Computed values

When Mo on As's site in NbO(AsO4) (P4/n) is calculated with r2SCAN with HSE06 band edges (remark: further charges may be stable), the donor level (0/1+) above E_v is 3.94 eV and the donor level (0/1+) below E_c is 0.90 eV.
When V_S in Ag3PS4 (Pmn21, orthorhombic) (Wyckoff position 4b at (0.22, 0.66, 0.57)) is calculated with hybrid DFT (HSE06) (remark: further charges may be stable), the transition level (0/2+) above E_v is 0.32 eV and the transition level (0/2+) below E_c is 1.92 eV.
We ran r2SCAN+rVV10 with HSE06 band edges on In on Cd's site in AgCuCdSiTe4 (I-4) and found that its donor level (0/1+) above E_v is 1.00 eV, its donor level (0/1+) below E_c is 0.16 eV, its acceptor level (1-/0) above E_v is 1.11 eV and its acceptor level (1-/0) below E_c is 0.06 eV.
We ran hybrid DFT (HSE06) on H_i in LaSeF (P63/mmc, hexagonal) and found that its transition level (1-/1+) above E_v is 2.09 eV and its transition level (1-/1+) below E_c is 0.54 eV.
We ran DD-RSH-CAM on V_Cl in Al3TbCl12 (P3112, trigonal) (Wyck. 6c, x/a = 0.01, y/b = 0.18, z/c = 0.51) (remark: further charges may be stable; 4f levels left out) and found that its transition level (1-/1+) above E_v is 5.27 eV and its transition level (1-/1+) below E_c is 2.87 eV.
We ran r2SCAN with HSE06 band edges on Mg_Ge in chalcopyrite MgGeAs2 (remark: further charges may be stable) and found that its double acceptor level (2-/1-) above E_v is 0.49 eV and its double acceptor level (2-/1-) below E_c is 1.02 eV.
When Mg_i in MgK2H4 (I4/mmm, tetragonal) is calculated with hybrid DFT (HSE06) (remark: further charges may be stable), the double donor level (1+/2+) above E_v is 2.97 eV, the double donor level (1+/2+) below E_c is 1.54 eV, the donor level (0/1+) above E_v is 3.14 eV and the donor level (0/1+) below E_c is 1.37 eV.
We ran hybrid DFT (HSE06) on V_S in InBiS3 (P21/m, monoclinic) (2e site (0.75, 0.25, 0.48)) (remark: further charges may be stable) and found that its transition level (0/2+) above E_v is 1.09 eV and its transition level (0/2+) below E_c is 0.87 eV.